First-principles data

## Co2Ni3As2 [Ibam]
LDA results
density of states within about 0.4 eV of the Fermi level: 0.892 states/eV per atom